First-principles data

[PBE0@PBE] ordered WS1.5Se0.5 (No. 156), biaxially strained by +2.4% in the (0001) plane, cell otherwise fixed: theoretical band gap = 1.69 eV
[MACE-MPA-0 (machine-learned potential)] HfW (No. 221): formation energy = 0.19 eV/atom
[DFT-LDA] Ti2Nb2VN5 (R3m), +0.5% biaxial strain in the (0001) plane: lattice constant a = 2.992 Å, lattice constant c = 36.73 Å, density = 7.042 g/cm³, mean distance to the nearest neighbour = 2.096 Å, shortest distance from V to its first shell of neighbours = 2.051 Å, longest distance from V to its first shell of neighbours = 2.079 Å
[PW91] InGaAlSb3 (No. 156): volume = 32.6 Å³/atom